Relaxed structures from a DFT study of Co on Ga's site at the perfect basal screw dislocation in GaN (P63mc)

They can include metastable forms and reference structures, such as a clean host or a free molecule. Learned potentials proposed many of the starting structures, and made any amorphous part.

The defect in the dipole's cell (CoGa287N288, net moment 2 μB), relaxed in r2SCAN:
576
Lattice="16.6421 -15.5336 1.5917 16.5744 15.5336 -1.592 0 0 12.7345" pbc="T T T"
N 23.268 7.443 -0.682
Ga 10.365 8.08 -0.63
N 12.206 7.449 -0.476
Ga 21.432 8.092 -0.514
N 21.435 10.045 -0.493
Ga 12.211 10.661 -0.489
N 21.428 4.878 -0.407
Ga 12.219 5.499 -0.419
N 17.737 7.458 -0.408
Ga 15.897 8.091 -0.4
N 15.9 10.041 -0.402
Ga 17.738 10.68 -0.396
Ga 21.401 2.928 -0.251
N 15.904 4.864 -0.315
Ga 17.74 5.508 -0.325
N 17.734 12.631 -0.32
Ga 15.896 13.265 -0.296
N 12.204 2.262 -0.185
N 17.725 2.275 -0.139
Ga 15.893 2.915 -0.148
N 15.93 -0.318 0.135
Ga 17.759 0.328 0.108
N 21.438 -0.32 0.187
Ga 12.241 0.316 0.18
Ga 23.243 0.351 0.248
N 3.859 2.275 0.21
Ga 29.732 2.903 0.211
N 17.77 -2.902 0.32
Ga 15.93 -2.268 0.297
N 12.246 -2.921 0.39
Ga 21.46 -2.27 0.408
N 10.43 -0.325 0.378
N 25.996 2.228 0.367
Ga 10.413 -2.27 0.534
Ga 23.308 -4.847 0.648
N 23.297 -2.891 0.616
Ga 7.609 2.903 0.562
N 7.612 4.853 0.611
Ga 26.05 5.472 0.646
N 10.403 -5.503 0.658
N 27.012 -5.502 0.934
Ga 6.701 -4.849 0.941
N 9.43 7.443 0.948
Ga 24.203 8.081 0.888
N 6.69 -2.894 0.967
Ga 24.211 2.895 1.039
N 24.217 4.847 0.986
Ga 9.443 5.49 0.963
Ga 27.018 -2.302 1.051
N 20.5 7.462 1.092
Ga 13.134 8.085 1.124
N 13.138 10.034 1.11
Ga 20.505 10.679 1.115
N 28.855 -2.927 1.205
Ga 4.854 -2.271 1.177
N 9.392 2.247 1.242
N 13.147 4.859 1.197
Ga 20.501 5.513 1.187
N 14.975 7.453 1.192
Ga 18.661 8.095 1.177
N 18.664 10.046 1.187
Ga 14.976 10.674 1.192
N 27.01 -0.373 1.251
Ga 6.644 0.35 1.32
N 18.664 4.872 1.272
Ga 14.982 5.502 1.263
N 14.977 12.623 1.281
Ga 18.658 13.268 1.28
N 4.837 -0.319 1.393
Ga 28.825 0.306 1.448
N 20.472 2.276 1.382
Ga 13.135 2.911 1.397
Ga 18.648 2.921 1.43
N 32.536 -0.319 1.46
Ga 1.147 0.328 1.484
N 14.969 2.27 1.459
N 14.994 -13.266 1.733
N 18.692 -0.314 1.726
Ga 15.002 0.321 1.709
Ga 20.518 0.34 1.738
Ga 18.678 -12.612 1.756
N 13.177 -0.324 1.787
N 28.802 2.249 1.795
Ga 4.794 2.927 1.842
N 18.697 -10.661 1.915
Ga 15.01 -10.034 1.928
N 15.009 -2.91 1.905
Ga 18.694 -2.264 1.903
N 24.317 -0.285 1.938
N 13.175 -10.682 1.999
Ga 20.534 -10.02 2
N 15.006 -8.084 1.996
Ga 18.695 -7.437 2.008
N 18.699 -5.487 1.997
Ga 15.008 -4.86 1.994
N 20.533 -2.898 2.004
Ga 13.171 -2.273 1.955
Ga 9.445 0.318 1.96
N 6.589 2.243 2.026
Ga 26.961 2.846 1.989
N 20.535 -8.071 2.094
Ga 13.165 -7.454 2.068
N 13.171 -5.504 2.079
Ga 20.539 -4.851 2.068
N 9.465 -8.103 2.244
N 9.463 -2.908 2.168
Ga 24.262 -2.237 2.204
N 26.984 4.813 2.201
Ga 6.663 5.491 2.192
Ga 24.234 -7.449 2.297
N 24.24 -5.495 2.261
Ga 9.472 -4.859 2.262
N 7.635 -5.496 2.511
Ga 26.077 -4.865 2.514
Ga 7.64 -2.257 2.548
N 23.268 7.442 2.501
N 26.067 -2.918 2.602
N 10.388 4.851 2.595
Ga 23.272 5.487 2.589
Ga 10.366 8.083 2.554
N 12.206 7.45 2.708
Ga 21.432 8.091 2.669
N 21.436 10.045 2.69
Ga 12.208 10.674 2.693
N 3.921 -2.901 2.768
Ga 29.783 -2.274 2.823
N 7.687 -0.312 2.759
Co 26.063 0.321 2.817
N 23.208 2.255 2.753
Ga 10.377 2.907 2.832
N 21.429 4.877 2.777
Ga 12.219 5.499 2.765
N 17.738 7.458 2.776
Ga 15.898 8.091 2.784
N 15.9 10.041 2.783
Ga 17.739 10.68 2.788
Ga 21.408 2.926 2.934
N 15.904 4.865 2.869
Ga 17.74 5.508 2.859
N 17.735 12.631 2.864
Ga 15.897 13.267 2.889
N 29.794 -0.327 3
Ga 3.901 0.34 3.034
N 12.204 2.262 2.998
N 17.725 2.275 3.044
Ga 15.893 2.915 3.036
N 2.077 -0.315 3.05
Ga 31.613 0.323 3.07
N 17.755 -13.259 3.325
Ga 15.923 -12.619 3.337
N 15.932 -0.318 3.318
Ga 17.761 0.329 3.291
N 21.481 -0.31 3.369
Ga 12.241 0.316 3.363
Ga 23.306 0.362 3.42
N 3.86 2.275 3.393
Ga 29.742 2.914 3.389
N 15.937 -10.67 3.504
Ga 17.773 -10.025 3.512
N 17.77 -2.902 3.503
Ga 15.931 -2.268 3.48
N 21.463 -10.656 3.592
Ga 12.239 -10.05 3.613
N 17.771 -8.075 3.593
Ga 15.93 -7.443 3.586
N 15.935 -5.493 3.587
Ga 17.773 -4.852 3.58
N 12.246 -2.92 3.574
Ga 21.473 -2.262 3.59
N 10.43 -0.325 3.561
N 25.981 2.217 3.615
N 12.234 -8.095 3.666
Ga 21.467 -7.438 3.699
N 21.474 -5.484 3.675
Ga 12.243 -4.867 3.675
Ga 10.413 -2.27 3.717
Ga 7.609 2.904 3.745
Ga 10.397 -7.455 3.819
N 10.404 -5.502 3.84
Ga 23.313 -4.837 3.828
N 23.31 -2.878 3.792
N 7.612 4.854 3.794
Ga 26.048 5.484 3.825
N 23.303 -8.088 3.87
N 27.013 -5.499 4.118
Ga 6.701 -4.849 4.124
Ga 9.443 5.491 4.146
N 9.43 7.445 4.131
Ga 24.201 8.084 4.071
N 6.69 -2.894 4.15
Ga 27.019 -2.243 4.21
Ga 24.21 2.903 4.24
N 24.216 4.855 4.174
N 20.5 7.462 4.276
Ga 13.134 8.089 4.306
N 13.136 10.039 4.29
Ga 20.504 10.68 4.299
N 28.848 -2.91 4.384
Ga 4.854 -2.271 4.361
N 27.064 -0.279 4.361
N 9.392 2.248 4.426
N 13.146 4.86 4.381
Ga 14.981 5.503 4.447
Ga 20.501 5.513 4.37
N 14.974 7.454 4.376
Ga 18.661 8.095 4.361
N 18.664 10.046 4.371
Ga 14.975 10.676 4.375
Ga 6.644 0.351 4.503
N 18.664 4.872 4.456
N 14.973 12.626 4.463
Ga 18.658 13.268 4.464
N 4.837 -0.319 4.577
N 32.538 -0.317 4.646
Ga 28.873 0.335 4.604
N 14.968 2.27 4.642
N 20.474 2.276 4.564
Ga 13.135 2.912 4.58
Ga 18.649 2.921 4.613
Ga 1.15 0.329 4.669
N 15.001 -13.263 4.915
Ga 18.679 -12.611 4.939
N 18.699 -0.314 4.904
Ga 15.002 0.321 4.891
Ga 20.529 0.34 4.913
N 13.177 -0.324 4.97
N 28.818 2.273 4.978
Ga 4.794 2.927 5.025
N 18.697 -10.66 5.098
Ga 15.014 -10.031 5.109
N 15.009 -2.91 5.088
Ga 13.171 -2.273 5.138
Ga 18.698 -2.264 5.084
Ga 9.445 0.318 5.144
N 13.179 -10.675 5.179
Ga 20.534 -10.019 5.182
N 15.008 -8.081 5.179
Ga 13.166 -7.452 5.247
Ga 18.695 -7.437 5.191
N 18.701 -5.486 5.18
Ga 15.009 -4.86 5.177
Ga 20.541 -4.85 5.249
N 20.538 -2.897 5.182
N 24.31 -0.302 5.188
N 6.589 2.243 5.209
Ga 26.987 2.914 5.162
N 20.535 -8.07 5.276
N 13.171 -5.502 5.26
N 9.464 -8.095 5.425
N 24.246 -5.484 5.443
Ga 9.472 -4.858 5.445
N 9.463 -2.907 5.351
Ga 24.254 -2.245 5.4
N 26.996 4.856 5.38
Ga 6.663 5.492 5.374
Ga 24.237 -7.442 5.48
N 7.634 -5.494 5.694
Ga 26.084 -4.842 5.691
Ga 7.64 -2.257 5.731
N 23.267 7.446 5.686
Ga 10.364 8.088 5.736
N 26.082 -2.883 5.773
N 10.387 4.851 5.778
Ga 23.269 5.493 5.775
N 7.687 -0.312 5.942
N 23.198 2.248 5.944
Ga 12.218 5.501 5.948
N 12.205 7.452 5.89
Ga 21.431 8.093 5.853
N 21.435 10.046 5.874
Ga 12.209 10.672 5.877
N 3.921 -2.901 5.952
Ga 29.777 -2.269 6.005
Ga 26.059 0.344 5.98
Ga 10.377 2.907 6.015
N 21.428 4.878 5.962
Ga 17.74 5.509 6.042
N 17.737 7.459 5.96
Ga 15.897 8.092 5.967
N 15.899 10.042 5.965
Ga 17.738 10.681 5.971
N 17.733 12.632 6.047
Ga 21.401 2.928 6.12
N 15.904 4.865 6.052
Ga 15.894 13.266 6.072
N 2.077 -0.315 6.236
N 29.788 -0.32 6.182
Ga 3.901 0.34 6.218
N 12.204 2.262 6.181
N 17.725 2.274 6.226
Ga 15.893 2.915 6.218
Ga 31.613 0.324 6.257
N 17.757 -13.258 6.509
Ga 15.926 -12.617 6.521
N 15.933 -0.318 6.499
Ga 12.241 0.316 6.546
Ga 17.763 0.328 6.471
N 21.452 -0.318 6.559
Ga 23.259 0.353 6.628
N 3.86 2.276 6.577
Ga 29.748 2.917 6.577
N 15.938 -10.668 6.688
Ga 17.773 -10.024 6.695
N 17.772 -2.902 6.684
Ga 15.932 -2.268 6.663
N 10.43 -0.325 6.745
N 25.999 2.255 6.747
N 21.463 -10.655 6.776
Ga 12.253 -10.033 6.796
N 12.24 -8.084 6.849
N 17.772 -8.074 6.776
Ga 15.931 -7.442 6.77
N 15.935 -5.492 6.77
Ga 17.774 -4.852 6.762
N 12.246 -2.92 6.757
Ga 21.467 -2.268 6.776
Ga 21.466 -7.44 6.882
N 21.472 -5.487 6.858
Ga 12.244 -4.867 6.858
Ga 10.413 -2.27 6.901
Ga 7.609 2.904 6.929
Ga 10.398 -7.452 7.002
N 10.404 -5.5 7.024
Ga 23.311 -4.844 7.014
N 23.305 -2.889 6.981
N 7.612 4.854 6.977
Ga 26.049 5.492 7.01
N 23.303 -8.087 7.05
N 27.011 -5.492 7.298
Ga 6.7 -4.848 7.308
N 6.69 -2.893 7.334
Ga 9.443 5.491 7.329
N 9.43 7.444 7.313
Ga 24.201 8.087 7.256
Ga 27.023 -2.26 7.418
Ga 24.215 2.906 7.411
N 24.218 4.857 7.356
Ga 4.853 -2.27 7.544
N 20.499 7.463 7.46
Ga 13.134 8.087 7.489
Ga 18.66 8.096 7.545
N 13.136 10.036 7.474
Ga 20.504 10.681 7.482
N 28.854 -2.915 7.57
N 27.039 -0.317 7.573
N 9.392 2.248 7.609
N 13.146 4.859 7.563
N 18.663 4.873 7.64
Ga 14.981 5.503 7.63
Ga 20.499 5.514 7.555
N 14.974 7.454 7.559
N 18.663 10.046 7.554
Ga 14.974 10.676 7.559
N 14.972 12.625 7.648
Ga 18.657 13.268 7.648
Ga 6.644 0.351 7.688
N 20.468 2.276 7.75
N 4.837 -0.319 7.761
N 32.535 -0.318 7.832
Ga 28.848 0.322 7.787
N 14.968 2.27 7.825
Ga 13.135 2.912 7.763
Ga 18.645 2.922 7.797
Ga 1.148 0.329 7.854
N 15.005 -13.262 8.1
Ga 18.679 -12.611 8.123
N 18.687 -0.315 8.09
Ga 15.002 0.321 8.073
Ga 20.512 0.34 8.102
N 13.177 -0.324 8.153
N 28.813 2.265 8.156
Ga 4.793 2.926 8.209
N 18.697 -10.661 8.282
Ga 15.016 -10.029 8.294
N 15.01 -2.909 8.271
Ga 13.171 -2.273 8.321
Ga 18.694 -2.266 8.268
Ga 9.445 0.318 8.328
Ga 26.985 2.91 8.333
N 13.182 -10.671 8.365
Ga 20.534 -10.02 8.366
N 15.009 -8.079 8.363
Ga 13.168 -7.447 8.433
Ga 18.695 -7.438 8.375
N 13.172 -5.499 8.445
N 18.698 -5.488 8.363
Ga 15.01 -4.859 8.361
Ga 20.539 -4.854 8.433
N 20.532 -2.901 8.367
N 24.296 -0.31 8.374
N 6.589 2.243 8.393
N 20.534 -8.071 8.459
N 9.463 -2.907 8.535
N 9.464 -8.089 8.609
N 24.243 -5.492 8.629
Ga 9.472 -4.857 8.629
Ga 24.249 -2.253 8.586
N 26.995 4.853 8.561
Ga 6.662 5.489 8.558
Ga 24.235 -7.447 8.664
N 7.634 -5.492 8.878
Ga 26.08 -4.853 8.879
Ga 7.64 -2.256 8.915
N 23.267 7.446 8.869
Ga 10.365 8.082 8.919
N 26.072 -2.902 8.968
N 10.387 4.851 8.962
Ga 23.27 5.492 8.957
Ga 21.431 8.093 9.037
N 3.92 -2.9 9.136
N 7.687 -0.312 9.126
N 23.197 2.245 9.12
N 21.428 4.878 9.145
Ga 12.219 5.499 9.131
N 12.206 7.449 9.074
N 17.737 7.459 9.143
N 15.899 10.042 9.149
N 21.435 10.046 9.057
Ga 12.209 10.667 9.061
Ga 29.776 -2.271 9.191
Ga 26.049 0.321 9.186
Ga 10.377 2.907 9.198
N 15.904 4.865 9.235
Ga 17.739 5.509 9.226
Ga 15.897 8.091 9.151
Ga 17.737 10.681 9.155
N 17.732 12.632 9.231
Ga 21.401 2.927 9.302
Ga 15.893 13.266 9.256
N 2.074 -0.315 9.421
N 29.778 -0.323 9.366
Ga 3.899 0.339 9.403
Ga 31.604 0.323 9.441
N 12.204 2.262 9.365
N 17.723 2.275 9.411
Ga 15.891 2.915 9.402
N 17.758 -13.259 9.694
Ga 15.927 -12.618 9.707
N 15.928 -0.318 9.684
N 21.444 -0.319 9.742
Ga 12.241 0.316 9.73
Ga 17.756 0.328 9.656
Ga 15.93 -2.268 9.847
Ga 23.251 0.35 9.813
N 3.859 2.275 9.762
Ga 29.742 2.911 9.759
N 15.938 -10.668 9.873
Ga 17.774 -10.025 9.88
Ga 17.773 -4.853 9.947
N 12.246 -2.919 9.941
N 17.769 -2.903 9.869
N 10.431 -0.325 9.928
N 25.999 2.245 9.917
N 21.462 -10.657 9.96
Ga 12.252 -10.033 9.98
N 12.24 -8.083 10.033
N 17.772 -8.075 9.961
Ga 15.931 -7.442 9.954
N 15.934 -5.492 9.955
N 21.468 -5.49 10.042
Ga 12.244 -4.866 10.042
Ga 21.461 -2.27 9.96
Ga 21.464 -7.442 10.066
Ga 10.414 -2.27 10.085
Ga 7.609 2.903 10.113
N 23.302 -8.09 10.234
Ga 10.399 -7.451 10.187
N 10.404 -5.499 10.208
Ga 23.307 -4.849 10.198
N 23.297 -2.896 10.165
N 7.612 4.853 10.161
Ga 26.05 5.488 10.193
Ga 24.201 8.085 10.439
N 27.011 -5.5 10.483
Ga 6.7 -4.848 10.492
N 6.69 -2.893 10.518
N 24.219 4.853 10.537
Ga 9.443 5.489 10.513
N 9.43 7.442 10.498
Ga 27.019 -2.27 10.607
Ga 24.214 2.903 10.588
N 20.5 7.463 10.643
Ga 4.854 -2.27 10.728
N 13.146 4.859 10.748
Ga 20.5 5.514 10.738
N 14.975 7.452 10.743
Ga 13.134 8.084 10.673
Ga 18.66 8.096 10.728
N 13.137 10.032 10.658
N 18.663 10.046 10.738
Ga 14.974 10.675 10.743
Ga 20.504 10.68 10.666
N 28.852 -2.92 10.755
N 27.03 -0.328 10.78
N 9.392 2.247 10.793
N 18.663 4.873 10.823
Ga 14.981 5.502 10.814
N 14.971 12.625 10.832
Ga 18.658 13.268 10.83
N 4.837 -0.319 10.944
Ga 6.644 0.35 10.871
N 20.467 2.276 10.932
Ga 13.135 2.911 10.947
N 32.527 -0.318 11.018
Ga 1.142 0.328 11.038
Ga 28.839 0.316 10.975
N 14.968 2.27 11.01
Ga 18.644 2.922 10.981
N 15 -13.263 11.283
Ga 18.678 -12.612 11.308
N 13.177 -0.324 11.338
N 18.683 -0.316 11.274
Ga 15.001 0.321 11.259
Ga 20.506 0.34 11.285
N 28.808 2.259 11.339
Ga 4.793 2.926 11.393
N 13.179 -10.676 11.548
N 18.696 -10.661 11.467
Ga 15.014 -10.032 11.478
N 15.008 -8.081 11.547
N 18.697 -5.488 11.548
Ga 15.009 -4.86 11.545
N 15.009 -2.91 11.456
Ga 13.171 -2.273 11.506
Ga 18.692 -2.266 11.453
N 24.286 -0.315 11.544
Ga 9.446 0.318 11.511
Ga 26.98 2.898 11.516
Ga 20.533 -10.021 11.551
N 20.534 -8.072 11.644
Ga 13.167 -7.449 11.618
Ga 18.694 -7.438 11.56
N 13.172 -5.5 11.629
Ga 20.538 -4.854 11.618
N 20.529 -2.903 11.552
N 6.589 2.243 11.577
N 9.463 -2.907 11.719
N 26.992 4.843 11.744
Ga 6.662 5.489 11.743
N 9.464 -8.093 11.793
Ga 24.234 -7.45 11.848
N 24.239 -5.496 11.813
Ga 9.472 -4.858 11.813
Ga 24.243 -2.257 11.766
N 7.634 -5.493 12.062
Ga 26.077 -4.864 12.061
Ga 7.641 -2.257 12.099
N 10.387 4.85 12.146
Ga 23.271 5.489 12.14
N 26.065 -2.916 12.15
N 3.921 -2.901 12.319
N 7.688 -0.312 12.31
N 23.197 2.245 12.299
Ga 29.774 -2.275 12.375
Ga 26.029 0.302 12.393
Ga 10.377 2.907 12.382
N 2.076 -0.316 12.601
N 29.762 -0.326 12.561
Ga 3.9 0.339 12.585
Ga 31.594 0.32 12.629
N 17.754 -13.259 12.878
Ga 15.921 -12.62 12.891
N 15.936 -10.671 13.057
N 21.462 -10.657 13.144
Ga 17.772 -10.026 13.064
N 17.771 -8.076 13.145
Ga 15.93 -7.444 13.139
N 15.934 -5.494 13.139
Ga 17.773 -4.853 13.131
Ga 12.249 -10.04 13.164
N 12.239 -8.089 13.217
N 21.469 -5.488 13.227
Ga 12.243 -4.869 13.227
Ga 21.465 -7.441 13.25
N 23.301 -8.091 13.419
Ga 10.397 -7.457 13.372
